DFT results

At the r²SCAN level, O8 P2 Pb2 Sn1 (C2/c) shows an electron effective mass of 0.94 m₀.

According to r2SCAN+rVV10, calcite-type gallium orthoborate has an electron effective mass of 0.59 m₀.

According to r2SCAN+rVV10, Be2 F6 Hg1 (C2/c) has an electron effective mass of 0.76 m₀.

According to r2SCAN+rVV10, Al1 O6 Pb2 Sb1 (Fm-3m) has an electron effective mass of 0.37 m₀.

At the r²SCAN level, rosiaite (lead metaantimonate) shows an electron effective mass of 0.44 m₀.

According to r2SCAN+rVV10, Cd1 F6 Na1 Y1 (P3) has an electron effective mass of 0.59 m₀.

At the r2SCAN+rVV10 level, F4 Li2 Pd1 (P2_1/c) shows an electron effective mass of 2.32 m₀.

According to r2SCAN+rVV10, PbB2TeO6 (R-3) has an electron effective mass of 0.92 m₀.

According to r2SCAN+rVV10, ScInF6 (P2/c) has an electron effective mass of 0.68 m₀.

According to r²SCAN, TlSbF6 (thallium(I) hexafluoroantimonate) (R-3) has an electron effective mass of 1.22 m₀.

According to r2SCAN+rVV10, monazite-type lanthanum orthoarsenate has an electron effective mass of 0.56 m₀.

At the r²SCAN level, Cd1 F4 Rb2 (I4/mmm) shows an electron effective mass of 0.53 m₀.

According to r²SCAN, PbMg(BO3)2 (R-3) has an electron effective mass of 0.95 m₀.

At the r2SCAN+D4 level, Cd2 Cl6 Zn1 (P-31m) shows an electron effective mass of 0.27 m₀.

According to r²SCAN, tetragonal bismuth(III) oxyiodide (P4/nmm) has an electron effective mass of 0.32 m₀.

At the r2SCAN+rVV10 level, monoclinic GaAlO3 (C2/m) shows an electron effective mass of 0.35 m₀.

According to r2SCAN+rVV10, Be1 F6 Hg2 (C2/c) has an electron effective mass of 0.40 m₀.

At the r2SCAN+rVV10 level, TlGaCl4 (thallium(I) tetrachlorogallate) (I-42m) shows an electron effective mass of 2.89 m₀.

According to r²SCAN, Cl2 F1 Ge1 Tl1 (P2_1/m) has an electron effective mass of 0.62 m₀.